Computed values

BaO6SnZr2 [I-42m, No. 121] by GGA-PBE -> ΔHf -2.82 eV atom⁻¹
C3Si3Sn2Zr2 [R3m, No. 160], on the lattice of Pb2Si3C3Sn2 by LDA -> electronic DOS in a window of about ±0.2 eV centered on the Fermi energy 0.518 states/eV per atom
Mg2O6SiTi [R3, No. 146], at 3 GPa by GGA-PBE -> relative change in volume ΔV/V0 -1.664 %
Pd [Fm-3m, No. 225] by GGA-PBE -> ρ 11.56 g/cm³, mean nearest-neighbor separation 2.786 Å, a 3.939 Å, ⟨d⟩ from the Pd site to its 12 NNs 2.786 Å [measured: density 12 g/cm³ (near STP), a = 3.89 Å (fcc, 298 K)]
B2Ba2HgO6 [R-3m, No. 166] by HSE06@PBE -> calculated band gap 3.22 eV
GeN4Si2 [Pm, No. 6], +1.5% uniaxial strain along [010] by PET-OMAD-S (machine-learned potential) -> energy relative to the unstrained structure 3.179 meV/atom, axial stress under uniaxial loading (tensile positive) 6.088 GPa
ordered Cd0.2Mg0.8O [I-4m2, No. 119] by HSEsol -> calculated direct gap Eg,dir 3.260 eV
Al3GaO8Zn2 [Cm, No. 8] by vdW-DF-C09 (remark: doubtful) -> directionally averaged hole effective mass (harmonic mean) 1.516 m_e
GeMgO2 [P4/nmm, No. 129] by rev-vdW-DF2 -> ρ 3.469 g/cm³, mean nearest-neighbor separation 2.053 Å, a 3.882 Å, c lattice constant 8.190 Å, ⟨d⟩ from the Ge site to its 4 NNs 2.155 Å
antiperovskite AlCLa3, +3% biaxial strain in the (001) plane by GGA-PBEsol -> calculated band gap 0.00 eV
10H-SZn [P6_3mc, No. 186], -1.5% uniaxial strain along [11-20] by Stillinger-Weber (force field) -> energy relative to the unstrained structure 0.989 meV/atom, axial stress under uniaxial loading (tensile positive) -1.162 GPa
AsCCsY2 [P4mm, No. 99], +1% biaxial strain in the (001) plane, other dimensions held by revTPSS -> calculated band gap 0.44 eV
AlAs3BIn2Sb [Cm, No. 8] by GGA-PBEsol -> ⟨d⟩ from the B site to its 4 NNs 2.271 Å
CdSeTeZn [Pmm2, No. 25] by HSE06 -> calculated band gap 1.28 eV
O2TeY2 [I4/mmm, No. 139] by GGA-PBE -> electron effective mass m* 1.95 m_e
Cl2Cu [P-3m1, No. 164] by PBE+D3(BJ) -> net spin moment 0.33 Bohr magnetons per atom
B4Er3V11 [P6/mmm, No. 191] by GGA-PBE -> cell volume per atom 14.4 Å³/atom
Ir3Ru4 [P3m1, No. 156] by CHGNet 0.3.0 (machine-learned potential) -> cell volume per atom 14.2 Å³/atom
ZrOHCl [Pmm2], -0.8% biaxial strain in the (001) plane by GGA-PBE -> a 3.065 Å, b lattice parameter 3.299 Å, c lattice constant 5.601 Å, ρ 4.213 g/cm³, mean nearest-neighbor separation 1.696 Å, perpendicular strain ε⊥ along the (001) normal 0.435 %
famatinite Ga0.75Al0.25As, +3% uniaxial strain along [100] by GGA-PBEsol -> cell volume per atom 23.3 Å³/atom
NbO6Pb2Sc [Pmm2, No. 25] by SevenNet-0 (machine-learned potential) -> ΔHf -2.29 eV atom⁻¹
ordered In0.125Al0.875N [P3m1, No. 156], on the lattice of GaAl7N8 by HSE06@PBE -> calculated direct gap Eg,dir 2.732 eV
Cl8NW2 [P-1, No. 2] by rev-vdW-DF2 -> longest center-to-vertex distance in the Cl coordination polyhedron 2.644 Å
CuAu-I-type GaSb0.5As0.5, -1.6% biaxial strain in the (110) plane by GGA-PBE -> a 4.236 Å, c lattice constant 5.895 Å, ρ 5.279 g/cm³, mean nearest-neighbor separation 2.554 Å, d_min(Sb–first shell) 2.637 Å, longest center-to-vertex distance in the Sb coordination polyhedron 2.637 Å
BLiS2 [I-42d, No. 122] by GGA-PBEsol -> electron effective mass m* 0.42 m_e
GeMg2O6Ti [R3, No. 146] by HSE06 -> calculated band gap 4.82 eV
N3NbTiZr [Imm2, No. 44], -0.8% biaxial strain in the (001) plane by CHGNet 0.3.0 (machine-learned potential) -> cell volume per atom 10.9 Å³/atom
Cl6CsLiPb2 [P4/mmm, No. 123], at 4.5 GPa by LDA -> directionally averaged hole effective mass (harmonic mean) 0.557 m_e
Br3Na4Sb3 [Cm, No. 8] by GGA-PBE -> ΔHf -0.86 eV atom⁻¹
ordered PdGe0.5Si0.5 [Pmn2_1, No. 31], +3% uniaxial strain along [010] by PET-OMAD-S (machine-learned potential) -> cell volume per atom 15.2 Å³/atom
ordered Mo0.75W0.25S2, two-dimensional crystal, +3.2% biaxial strain in its plane by HSE06@PBE -> ionisation energy 5.86 eV
LaO3Y [P3m1, No. 156], +3% biaxial strain in the (0001) plane, other dimensions held by PET-MAD-S 1.6 (machine-learned potential) -> energy relative to the unstrained structure 26.70 meV/atom, mean in-plane normal stress in the tension-positive convention 8.908 GPa